Calculated properties

At the revPBE+D3 level, Cd3F2Br2Cl2 (#69) (-1% uniaxial deformation along [010]) shows an E_strained − E_unstrained of 0.373 meV/atom and a uniaxial tensile stress (negative in compression) of -0.407 GPa.
At the SevenNet-0 (machine-learned potential) level, MoFeNi2P2 (#38) (-1% equibiaxial strain in (001)) shows an E_strained − E_unstrained of 1.695 meV/atom and a mean biaxial stress (tension positive) of -2.386 GPa.
At the PET-OMAD-S (machine-learned potential) level, delta-MoN (P63mc) (-4.5% uniaxial strain along [0001], other dimensions held) shows an E_strained − E_unstrained of 46.29 meV/atom and a uniaxial tensile stress (negative in compression) of -35.09 GPa.
At the HSE06+D3(BJ) level, Mg2CdHg3O6 (#146) (-1% equibiaxial strain in (0001)) (remark: doubtful: it includes the strain energy of another functional's geometry) shows an E_strained − E_unstrained of -0.222 meV/atom.
According to GFN1-xTB (tight binding), wurtzite indium nitride (#186) (shear strain of +0.75% between the [11-20] and [0001] directions) has an E_strained − E_unstrained of 0.070 meV/atom and a shearing stress of 0.173 GPa.
According to MACE-MPA-0 (machine-learned potential), SrCaNi5Zn5 (#35) (-1.5% uniaxial deformation along [100]) has an E_strained − E_unstrained of 1.015 meV/atom and a uniaxial tensile stress (negative in compression) of -1.370 GPa.
At the MACE-MPA-0 (machine-learned potential) level, orthorhombic zinc silicon nitride (#33) (+1.6% equibiaxial strain in (010)) shows an E_strained − E_unstrained of 6.176 meV/atom and a mean biaxial stress (tension positive) of 5.764 GPa.
At the PET-OMat-S (machine-learned potential) level, NbWTi2O8 (Pm) (-1% biaxial strain in the (001) plane) shows an E_strained − E_unstrained of 1.736 meV/atom and a mean biaxial stress (tension positive) of -2.295 GPa.
At the MACE-MPA-0 (machine-learned potential) level, Zr4Ti3N7 (C2/m) (-1% biaxial strain in the (001) plane) shows an E_strained − E_unstrained of 3.027 meV/atom and a mean biaxial stress (tension positive) of -4.385 GPa.
According to MACE-MPA-0 (machine-learned potential), cubic gallium phosphide (+2.4% equibiaxial strain in (001)) has an E_strained − E_unstrained of 8.860 meV/atom and a mean biaxial stress (tension positive) of 2.806 GPa.
According to PBEsol, lithium lanthanum tungstate (#82) (-2% equibiaxial strain in (001)) has an E_strained − E_unstrained of 5.999 meV/atom and a mean biaxial stress (tension positive) of -3.497 GPa.
At the PET-MAD-S 1.6 (machine-learned potential) level, GeSi3 (#115) (+1% equibiaxial strain in (100)) shows an E_strained − E_unstrained of 2.244 meV/atom and a mean biaxial stress (tension positive) of 1.734 GPa.